Computed values

crystal	space group	case	theory	remark	top optical phonon [cm⁻¹]
GaAl3N3P	Amm2	-	PET-OMat-S (machine-learned potential)	without LO-TO splitting	584
In2LuTe2S2	Cm, no. 8	-	DFT (PBEsol)	without LO-TO splitting	237
Ag3PS4	Pmn21	+0.5% biaxial strain in the (001) plane	r2SCAN meta-GGA	without LO-TO splitting	531
TaSi3CGe3	Pmm2	-	DFT (PBEsol)	without LO-TO splitting	631
ZnCaNa2F6	Fm-3m, no. 225	-	HSE06 hybrid DFT	without LO-TO splitting	543
GaAl3InCuO8	R3m, no. 160	(0001)-plane biaxial strain: -1%	r2SCAN meta-GGA	without LO-TO splitting	794
thallium(I) hexafluoroantimonate (TlSbF6)	R-3m, no. 166	-	DFT (PBEsol)	without LO-TO splitting	605
GePb2Si2C4Sn	P1, no. 1	-1% strain applied along the [001] axis	r2SCAN meta-GGA	without LO-TO splitting	743